DFT results

[HSE06] BaIrGe [P4/nmm], +1.5% biaxial strain in the (001) plane (remark: doubtful: it relaxed to a cell whose proportions differ from the given one's by over 8%): lowest optical phonon at the zone centre (negative if imaginary) = 65.10 cm⁻¹
[HSE03] RbLiHgF6 [P312]: volume = 18 Å³/atom
[HSE06+BSE] magnesium selenate (MgSeO4) [I-4, #82]: binding energy of the lowest direct exciton = 2.963 eV, energy of the lowest bright exciton = 4.711 eV, refractive index at 589 nm with excitons = 1.568
[HSE06+D3(BJ)] ordered HfSnTe1.5S2.5 [P1, #1] (remark: doubtful: the gap is so narrow that the bands may be inverted): electron effective mass = 0.30 m_e